compound & symmetry & system & theory & density of states within about 0.4 eV of the Fermi energy [states/eV per atom] \\
\hline
Y8GaTe4S3 & R-3m & P substituting for Te (site 1 of 2), 1 in 8 & r2SCAN & 0.358 \\